Within DFT-LDA, the orthorhombic PtSi(001) surface (11.8 Å thick) is found to have a work function of 4.83 eV. Measurements on PtSi (Pnma) find a work function of 5.4 eV (approximate mid-value of reported values). The (10-10) surface of ZrN [P63/mmc] (5.5 Å film) was studied in DFT (PBEsol), where its work function equals 3.47 eV. When ZrN (Fm-3m) is measured, the work function is 3.9 eV. the NiPdCoFe3(010) surface [Cm, #8] (3.6 Å thick) was studied in r2SCAN meta-GGA, where its work function equals 4.55 eV. the WHfN2(11-20) surface [P-6m2, #187] (5.9 Å thick) was studied in DFT (PBE), where its work function equals 4.09 eV.